Computed values

DFT-r2SCAN run on Ge1 In1 Sr1 (No. 12) finished: electron-phonon coupling constant λ = 0.308, 300 K electron mean free path = 11.10 nm
optB88-vdW run on Cu3 Ir4 (No. 146), at p = 20 GPa finished: V/N = 12.7 Å³/atom